Simulation summary

## diamond cubic elemental silicon in Fd-3m, substitutional Re atom, q = 0, S = 1/2, near-D2d symmetry
PBEsol on HSE06 geometries results
remark: another electronic state than HSE06's; not a gapped ground state in this method
total spin-up minus spin-down population of the Re atoms: 0.02 electrons
total spin-up minus spin-down population of the Si atoms: 0.98 electrons